Calculated properties

r2SCAN predicts that LiI (space group Fm-3m) has a highest zone-centre mode frequency (LO/TO splitting included) of 277 cm⁻¹ and a LO phonon frequency at Γ of 277 cm⁻¹.